Within r2SCAN meta-GGA, La3Au2In9 in Immm is found to have a mean Bader charge (La) of 1.40 e, a mean Bader charge (Au) of -1.09 e and a mean Bader charge (In) of -0.22 e.
TlBC4N4 in I4_1/a was studied in r2SCAN meta-GGA, where its mean Bader charge (Tl) equals 0.88 e, its mean Bader charge (B) equals 2.13 e, its mean Bader charge (C) equals 0.59 e and its mean Bader charge (N) equals -1.35 e.
Within r2SCAN meta-GGA, Y3ScSi2C in Immm is found to have a mean Bader charge (Y) of 1.70 e, a mean Bader charge (Sc) of 1.59 e, a mean Bader charge (Si) of -2.24 e and a mean Bader charge (C) of -2.22 e.
Pt12Ga3Si in P4/mmm was studied in r2SCAN meta-GGA, where its mean Bader charge (Pt) equals -0.33 e, its mean Bader charge (Ga) equals 0.98 e and its mean Bader charge (Si) equals 1.03 e.